Within r2SCAN+U, LaMnGaO5 in Pbam is found to have a first-order pressure coefficient of the electronic gap of 23.0 meV/GPa, a calculated volume deformation potential of the band gap a_V of -4.07 eV, a calculated rate of change of the minimum vertical gap with the natural logarithm of volume of -3.91 eV, a fractional change in magnetic moment per fractional change in volume of 0.49 and a bulk modulus −V(∂P/∂V) of 177 GPa. Within HSE06, Mn3TiS6 in R3, rhombohedral is found to have a calculated bandgap E_g for a single spin orientation of 2.14 eV. Hf4AuPN2 in P-6m2, hexagonal was studied in r²SCAN, where its average volume of hafnium atoms by Bader partitioning equals 12.6 Å3, its average volume of gold atoms by Bader partitioning equals 26.1 Å3, its average volume of phosphorus atoms by Bader partitioning equals 20.2 Å3 and its average volume of nitrogen atoms by Bader partitioning equals 12.5 Å3. LiMnAlF6 in P-31c, trigonal was studied in r2SCAN + spin-orbit coupling, where its magnetic anisotropy constant K equals -0.17 MJ/m³ and its magnetocrystalline energy equals -0.10 meV per magnetic atom. Within r2SCAN+U, Mg2CoNb2O8 in C2/c, monoclinic is found to have a volume of 11 Å3/atom. Within r²SCAN, SrPb2PtO6 in P21/c, monoclinic is found to have an ε′(633 nm) of 3.2 and an absorptive part ε_2 of the complex permittivity for 633 nm light of 2.2. SrPd6In6 in Immm was studied in r²SCAN, where its ε′(633 nm) equals -6.9 and its absorptive part ε_2 of the complex permittivity for 633 nm light equals 17. La2PdPt3Al4 in P-4m2, tetragonal was studied in r²SCAN, where its wavelength of the dip in reflectivity equals 390 nm and its R_min at the reflectivity dip equals 32 %.